Calculated properties

formula  case  method  remark  energy gained by moving F from an interstitial site 8.8 Å into Si0.5Ge0.5 to the bound site, E_F at the conduction-band edge of Si0.5Ge0.5 [eV]
O-vacancy–F complex near the interface of SiO2 on Si0.5Ge0.5(001) at its own relaxed lattice constant  a-SiO2 side of interface 1, d = 0.0 Å  HSE06  one site in one model; its depth differs with its charge; not checked against measurements  1.03